Computed values

Compound & Space group & System & Functional & Remark & Ionization potential [eV] \\
\hline
InGa4PAs4 & R3m & (11-20) surface, 4.0 Å film & DFT-HSE06 & - & 5.72 \\
TiBaS$_4$ & C2/c & (001) face, 11.1 Å thick & DFT-HSE06 & - & 5.79 \\
Na$_2$HOBr & P2$_1$/m & (010) face, 7.4 Å thick & HLE16 & - & 7.13 \\
Mg$_2$BaS$_3$ & Immm & (010) face, 7.7 Å thick & HSEsol & - & 5.12 \\
Nb$_2$Sr$_2$O$_7$ & C2/m & (110) face, 5.6 Å thick & DFT-HSE06 & - & 7.48 \\
SrBa$_2$B$_2$O$_6$ & C2/m & (100) face, 8.5 Å thick & WC & - & 3.94 \\
Hf$_3$S$_5$Te & P31m & two-dimensional crystal, 4L & HSE12 & doubtful & 6.44 \\
half-Heusler IrTiAs & F$\bar{4}$3m & (110) face, 10.4 Å thick & r2SCAN+SOC & - & 4.23 \\
MgNaRbO$_2$ & - & thin (001)-oriented layer, thickness t ≈ 9 Å (ordered-cell indices), Tl substitution at the outermost Rb sites & DFT-r2SCAN & - & 4.15 \\
AlNaSe$_2$ & I$\bar{4}$2d & (110) face, 4.7 Å thick & revTPSS & - & 5.60 \\
Cu$_2$Ba$_2$O$_3$ & - & thin (100)-oriented layer, thickness t ≈ 13 Å (ordered-cell indices), Sr substitution at the outermost Ba sites & DFT-HSE06 & - & 4.88 \\
Y$_2$CI$_2$ & P$\bar{3}$m1 & two-dimensional crystal, 2L & optB86b-vdW & - & 5.20 \\
CuSnBiTe3 & P21/m & (010) surface, 4.2 Å film & DFT-HSE06 & doubtful: this k-mesh is coarse for a metal & 5.13 \\
SrO$_4$Cl$_2$ & - & neutral vacant O site (Vac$_{O}$) in a sheet, cell size N$_{atoms}$ = 28 & DFT-r2SCAN & doubtful & 5.23 \\
ZrICl & C2/m & two-dimensional crystal, number of layers: 1 & r2SCAN+D3(BJ) & - & 4.33 \\
FrLi2As & Pmmn & (010) surface, 14.1 Å film & TM & - & 2.70 \\
HfSn$_2$SiO$_6$ & R3 & two-dimensional crystal, 2L & DFT (LDA) & doubtful & 5.06 \\
ScLaO$_3$ & P$\bar{6}$m2 & (11$\bar{2}$0) face, 17.8 Å thick & DFT-HSE06 & - & 5.75 \\
TlThTe$_2$Br & P2$_1$/m & (010) face, 6.7 Å thick & DFT-PBEsol & - & 5.25 \\
InTeS2 & R-3m & (11-20) surface, 3.8 Å film & HSEsol & - & 5.77 \\
Al$_2$Ga$_3$InN$_6$ & C2 & (100) face, 14.4 Å thick & r2SCAN+D3(BJ) & - & 5.90 \\
TiWO5 & Cm & (010) surface, 3.8 Å film & DFT-r2SCAN & - & 7.13 \\
12H polytype of CdI$_2$ & P$\bar{3}$m1 & two-dimensional crystal, 2L & HSE06+D3 & - & 7.00 \\
SrHI & P4/nmm & two-dimensional crystal, 2L & DFT (LDA) & - & 6.50 \\
Ga$_2$Si$_2$O$_7$ & C2/m & (110) face, 14.5 Å thick & r2SCAN+D4 & - & 8.26 \\
Li2TlAsS4 & I-42m & (100) surface, 6.6 Å film & DFT-HSE06 & - & 6.56 \\
NbAlO$_4$ & C2/c & (010) face, 10.1 Å thick & DFT-r2SCAN & - & 7.25 \\
Pt$_4$ZrS$_5$Se$_5$ & Cm & two-dimensional crystal, 2L & SCAN+rVV10 & doubtful & 5.77 \\
Mg$_2$SrP$_2$ & P$\bar{3}$m1 & (11$\bar{2}$0) face, 10.7 Å thick & mBEEF & - & 4.57 \\
Zn$_4$HgS$_3$Te$_2$ & R3m & (11$\bar{2}$0) face, 6.1 Å thick & HSE12 & - & 6.32 \\
Zn$_2$SeTe & Cm & (010) face, 10.4 Å thick & DFT (LDA) & - & 5.49 \\
HfZrS2Se2 & C2/m & sheet, 3 layers & optB88-vdW & - & 6.17 \\